Computed values

| formula | space group | system | method | heat of formation [eV per atom] | lab value |
|---|---|---|---|---|---|
| Ti5O8 | #36 | - | r2SCAN+U | -3.2 | - |
| CsBPO4F | #143 | - | HSEsol | -2.6 | - |
| Mo3O5 | #2 | - | r2SCAN+U | -1.9 | - |
| Mg3VO4 | P4/mmm | - | r2SCAN+U | -2.8 | - |
| Sc4RuIrCuCd | #123 | - | r2SCAN+rVV10 | -0.6 | - |
| FeIn2Si | #4 | - | r2SCAN | -0.1 | - |
| Zn3AlSb3 | #5 | without spin polarization | r2SCAN+rVV10 | -0.1 | - |
| B11O3S9 | #143 | - | r2SCAN+rVV10 | -0.9 | - |
| CoGeS3 | #141 | - | r2SCAN | -0.2 | - |
| K4LiSn2N3 | #19 | - | r2SCAN | -0.3 | - |
| GdCo2Ga2 | #139 | - | r2SCAN | -0.3 | - |
| NbMo3N4 | P63mc | - | r2SCAN | -0.7 | - |
| SrHf2CoP4 | #186 | - | r2SCAN | -1.1 | - |
| YMoO3 | Pnma | - | HSE06 | -2.7 | - |
| SrCa3Cr4O8 | Pmm2 | - | r2SCAN+U | -2.5 | - |
| zeta-V4C3 | - | - | r2SCAN | -0.6 | - |
| zinc-blende iron arsenide | - | - | r2SCAN | 0.2 | FeAs (westerveldite, Pnma): formation enthalpy = -43.51 kJ/mol (298.15 K) |
| CaCu3Rh2Ge2O12 | #201 | - | r2SCAN | -1.4 | - |
| KF3 | #140 | - | HSE06 | -1.3 | - |
| Ca2Fe2TaN5 | P21 | - | HSE06 | -0.8 | - |
| La2ZnNiS5 | #36 | - | r2SCAN+rVV10 | -1.7 | - |
| WNi3Cu2 | #164 | - | r2SCAN | 0.1 | - |
| CuFeRu2O6 | #12 | - | r2SCAN+U | -1.2 | - |
| RhSCl | #186 | - | r2SCAN | -0.8 | - |